Relaxed structures from a DFT study of the aqueous cleavage of the Si-N bond of SiF3-N(SiH3)2 (a cluster model of silicon nitride) by H3PO4; 1 further explicit water

They can include metastable forms and fragments. Learned potentials proposed many of the starting structures.

The reactants' complex (3 F, 11 H, 1 N, 5 O, 1 P and 3 Si atoms, singlet), relaxed in B3LYP-D4 in a continuum of water:
24
pbc="F F F"
F -0.806 -1.214 -1.611
Si 0.456 -1.85 -0.867
F -0.028 -3.104 -0.024
F 1.248 -2.503 -2.102
N 1.489 -0.794 -0.068
Si 1.667 -0.683 1.69
Si 2.566 0.27 -0.986
O -1.151 1.611 0.475
P -1.915 0.411 1.104
O -2.247 0.88 2.579
O -3.273 0.385 0.278
O -1.229 -0.895 1.161
O -0.784 1.709 -2.055
H 3.128 -0.516 1.911
H 1.214 -1.928 2.339
H 0.999 0.506 2.253
H 3.942 -0.278 -1.02
H 2.035 0.387 -2.362
H 2.582 1.59 -0.315
H -1.022 1.629 -0.542
H -2.693 1.742 2.66
H -3.818 -0.411 0.411
H -0.892 0.812 -2.413
H -1.466 2.242 -2.497

The products' complex (3 F, 11 H, 1 N, 5 O, 1 P and 3 Si atoms, singlet), relaxed in B3LYP-D4 in a continuum of water:
24
pbc="F F F"
F 2.497 2.959 -0.863
Si 1.882 1.399 -0.994
F 3.355 0.783 -0.633
F 1.546 1.638 -2.567
N -1.462 0.053 0.641
Si -2.064 0.067 2.363
Si -2.605 0.383 -0.743
O 2.44 -1.654 0.594
P 1.336 -1.649 -0.548
O 0.069 -2.162 0.033
O 1.888 -2.535 -1.744
O 1.251 -0.257 -1.172
O 0.737 1.676 0.182
H -0.893 -0.234 3.206
H -2.604 1.42 2.598
H -3.107 -0.972 2.441
H -3.651 -0.655 -0.667
H -1.796 0.29 -1.97
H -3.143 1.737 -0.514
H 1.946 -3.488 -1.555
H 0.738 2.572 0.554
H -0.985 -0.875 0.459
H 3.283 -1.231 0.349
H -0.659 0.734 0.552

An intermediate (3 F, 11 H, 1 N, 5 O, 1 P and 3 Si atoms, singlet), relaxed in B3LYP-D4 in a continuum of water:
24
pbc="F F F"
F -2.062 -0.141 0.465
Si -0.723 0.802 0.558
F -1.657 2.106 1.051
F 0.031 0.788 2.015
N -0.094 1.607 -0.827
Si -0.406 3.33 -0.999
Si 0.798 0.747 -2.07
O 1.865 -2.632 -0.16
P 1.095 -1.74 0.863
O 2.218 -1.076 1.731
O 0.251 -0.708 0.143
O 0.274 -2.692 1.732
O -2.172 -2.799 1.369
H 0.414 3.815 -2.135
H -1.826 3.627 -1.304
H 0.007 4.084 0.207
H 0.974 1.686 -3.204
H 0.054 -0.43 -2.576
H 2.147 0.32 -1.625
H 2.475 -2.179 -0.773
H 1.917 -0.346 2.306
H -0.781 -2.773 1.56
H -2.376 -1.932 0.968
H -2.422 -3.462 0.704

An intermediate (3 F, 11 H, 1 N, 5 O, 1 P and 3 Si atoms, singlet), relaxed in B3LYP-D4 in a continuum of water:
24
pbc="F F F"
F 0.277 2.723 -0.83
Si 0.283 1.574 0.359
F 1.606 2.208 1.052
F -1.164 2.037 0.916
N 0.295 0.206 1.788
Si 1.973 -0.366 2.231
Si -0.826 -1.192 1.438
O 0.494 -1.548 -2.338
P 0.676 0.024 -2.228
O 1.978 0.536 -2.687
O -0.532 0.583 -3.028
O 0.405 0.293 -0.691
O -2.883 0.25 -2.061
H 1.803 -1.691 2.866
H 2.546 0.605 3.179
H 2.74 -0.482 0.978
H -1.982 -0.7 0.67
H -1.243 -1.714 2.756
H -0.038 -2.196 0.702
H 1.165 -2.078 -1.874
H -0.073 0.683 2.624
H -1.468 0.424 -2.639
H -2.889 0.506 -1.123
H -3.143 -0.685 -2.062

An intermediate (3 F, 11 H, 1 N, 5 O, 1 P and 3 Si atoms, singlet), relaxed in B3LYP-D4 in a continuum of water:
24
pbc="F F F"
F 0.598 -1.356 -2.361
Si -0.373 -0.438 -1.362
F -0.481 0.827 -2.428
F -1.777 -1.168 -1.892
N -1.469 0.585 -0.079
Si -0.757 2.193 0.413
Si -2.109 -0.32 1.369
O 2.17 -1.642 0.627
P 2.351 -0.28 0.046
O 3.49 -0.184 -1.042
O 2.903 0.813 1.037
O 1.024 0.262 -0.531
O -0.3 -1.845 -0.074
H -0.036 2.826 -0.699
H 0.095 1.945 1.592
H -1.921 3.02 0.802
H -2.854 -1.506 0.915
H -0.982 -0.62 2.266
H -3.03 0.634 2.031
H 0.628 -1.987 0.308
H 3.451 -0.867 -1.735
H -2.305 0.815 -0.637
H -0.651 -2.701 -0.374
H 2.338 0.996 1.809
